We ran r2SCAN+U on SrFe3Cr9O19 [P63/mmc] and found that its mean Bader charge (Sr) is 1.66 e, its mean Bader charge (Fe) is 1.81 e, its mean Bader charge (Cr) is 1.87 e and its mean Bader charge (O) is -1.26 e. When Y2MgRh4Ge3 [#115] is calculated with r2SCAN meta-GGA, the electrons per atom (filled shells, Y 4d) is 1.9, the band centre from the Fermi level (filled shells, Y 4d) is -2.68 eV, the electrons per atom (filled shells, Rh 4d) is 8.5, the band centre from the Fermi level (filled shells, Rh 4d) is -2.78 eV, the electrons per atom (filled shells, Ge 4s) is 1.4 and the band centre from the Fermi level (filled shells, Ge 4s) is -9.45 eV. When Ag4GaSn [#74] is calculated with r2SCAN meta-GGA, the interband ε2 (3 eV) is 11 and the interband ε2 (5 eV) is 3.6. We ran r2SCAN meta-GGA on Gd3InN [#221] and found that its absorption of a small sphere in water (400 to 700 nm) is 16 μm²/μm³ and its absorption of a small sphere in water (700 to 1350 nm) is 4.3 μm²/μm³.